Computed values

Calculations on HfNbN2 (space group P4/mmm) with PBE yield an electronic DOS in a window of about ±0.2 eV centered on the Fermi energy of 0.438 states/eV per atom and a mean carrier speed at the Fermi energy of 8.218 10⁵ m/s.

Calculations on ZrW2HfSi4 (space group Pm) with AM05 yield an electronic DOS in a window of about ±0.2 eV centered on the Fermi energy of 0.622 states/eV per atom.

Calculations on Sc6FeSb2 (space group P-62m) (-3% isotropic strain within the (0001) plane) with PBEsol yield an electronic DOS in a window of about ±0.2 eV centered on the Fermi energy of 0.906 states/eV per atom, a ΔE vs. the undeformed cell of 18.72 meV/atom and a mean biaxial stress (tension positive) of -4.792 GPa.

With PBEsol, we obtain for HfNbO4 (space group I-4m2) an electronic DOS in a window of about ±0.2 eV centered on the Fermi energy of 0.701 states/eV per atom, a Voigt–Reuss–Hill shear modulus of 23.75 GPa, a Hill Young's modulus EH of 68.09 GPa, a second-order elastic constant C11 of 274.4 GPa, a second-order elastic constant C12 of 221.6 GPa and a second-order elastic constant C13 of 156.5 GPa.